HSE06 + spin-orbit coupling gives p-type conduction in cubic SrTiO3 an absolute Seebeck coefficient S(T = 600 K) at doping level N = 1e+18 cm⁻³ of 797 uV/K, an absolute Seebeck coefficient S(T = 600 K) at doping level N = 1e+19 cm⁻³ of 599 uV/K, an absolute Seebeck coefficient S(T = 600 K) at doping level N = 1e+20 cm⁻³ of 401 uV/K and an absolute Seebeck coefficient S(T = 600 K) at doping level N = 1e+21 cm⁻³ of 209 uV/K. HSE06 + spin-orbit coupling predicts that conduction electrons in Pb3TiO5 (P2_1) has an absolute Seebeck coefficient S(T = 600 K) at doping level N = 1e+18 cm⁻³ of -685 uV/K, an absolute Seebeck coefficient S(T = 600 K) at doping level N = 1e+19 cm⁻³ of -487 uV/K, an absolute Seebeck coefficient S(T = 600 K) at doping level N = 1e+20 cm⁻³ of -290 uV/K and an absolute Seebeck coefficient S(T = 600 K) at doping level N = 1e+21 cm⁻³ of -102 uV/K.